First-principles data

[DFT (r2SCAN)] GdBiO3 [Cc]: D_calc = 8.56 g/cm3, energy relative to competing phases = 112 meV per atom, energy of cohesion = 5.39 eV atom⁻¹
[r2SCAN+rVV10] CoGaSe₃ [P2₁]: calculated band-gap energy = 0.1 eV
[DFT (r2SCAN)] Ca₃Sn₃O₄ [P3̄m1]: D_calc = 4.93 g/cm3, energy of cohesion = 4.85 eV atom⁻¹, Fermi-level density of states = 0.21 per eV per atom
[DFT (r2SCAN)] ZrNiCu2 [Pnma]: D_calc = 8.17 g/cm3, energy relative to competing phases = 141 meV per atom, energy of cohesion = 4.67 eV atom⁻¹, Fermi-level density of states = 0.61 per eV per atom